{"compound": "second transition state in the aqueous cleavage of the Si-O bond of Si(OH)3-OAl(OH)2(H2O) (a cluster model of a silicate of Al) by OH⁻", "system": "3 further explicit waters, etchant at 1 mol/L, associative path; at this point: Si-O breaks", "method": "B3LYP-D4/C-PCM", "interatomic distance r(Si-O) for the bond to the departing group [Å]": 2.259, "unsigned wavenumber of the imaginary mode [cm^-1]": 153}
{"compound": "fourth transition state in the aqueous cleavage of the Si-O bond of Si(OH)2F-OSi(OH)3 (a cluster model of SiO2) by water (helped by H2SO4)", "system": "3 further explicit waters, etchant at 1 mol/L, its parts already together, associative path; at this point: Si-O breaks", "method": "B3LYP-D4/C-PCM", "interatomic distance r(Si-O) for the bond to the departing group [Å]": 2.219, "unsigned wavenumber of the imaginary mode [cm^-1]": 108}
{"compound": "the fifth transition state in the aqueous cleavage of the Si-O bond of SiF3-OSiH3 (a cluster model of SiO2) by HO2⁻ (keeping its O-O bond)", "system": "3 further explicit waters, etchant at 1 mol/L, associative path; at this point: Si-O breaks", "method": "B3LYP-D4/C-PCM", "interatomic distance r(Si-O) for the bond to the departing group [Å]": 2.718, "unsigned wavenumber of the imaginary mode [cm^-1]": 47}
{"compound": "the intermediate in the aqueous cleavage of the Si-O bond of Si(OH)3-OAs(OH)2 (a cluster model of arsenic-doped oxide) by OH⁻", "system": "3 further explicit waters, etchant at 1 mol/L, associative path; at this point: adduct", "method": "B3LYP-D4/C-PCM", "interatomic distance r(Si-O) for the bond to the departing group [Å]": 1.810}
{"compound": "first transition state in the aqueous cleavage of the Si-O bond of SiF3-OB(OH)3⁻ (a cluster model of borosilicate glass) by HF2⁻", "system": "3 further explicit waters, etchant at 1 mol/L, associative path; at this point: Si-F forms", "method": "B3LYP-D4/C-PCM", "remark": "continuum solvation is poor at so high a charge", "interatomic distance r(Si-O) for the bond to the departing group [Å]": 1.569, "unsigned wavenumber of the imaginary mode [cm^-1]": 77, "length of the partially formed Si-F bond [Å]": 2.631, "∠(forming bond, bond to LG) [deg]": 81}
{"compound": "the first intermediate in the aqueous cleavage of the Si-O bond of Si(OH)F2-OSi(OH)3 (a cluster model of SiO2) by HF", "system": "3 further explicit waters, etchant at 1 mol/L, associative path; at this point: adduct", "method": "B3LYP-D4/C-PCM", "interatomic distance r(Si-O) for the bond to the departing group [Å]": 1.651}
{"compound": "second transition state in the aqueous cleavage of the Si-O bond of Si(CH3)2(CH2OC(O)(C(CH3)(=CH2)))-OCH3 by acid hydrolysis with H3O⁺", "system": "3 further explicit waters, etchant at 1 mol/L, associative path; at this point: Si-O breaks and H transfer", "method": "B3LYP-D4/C-PCM", "interatomic distance r(Si-O) for the bond to the departing group [Å]": 2.520, "unsigned wavenumber of the imaginary mode [cm^-1]": 248}
{"compound": "first intermediate in the aqueous cleavage of the Si-O bond of SiF3-OB(OH)2 (a cluster model of borosilicate glass) by H3PO4", "system": "3 further explicit waters, etchant at 1 mol/L, associative path; at this point: adduct", "method": "B3LYP-D4/C-PCM", "interatomic distance r(Si-O) for the bond to the departing group [Å]": 1.651}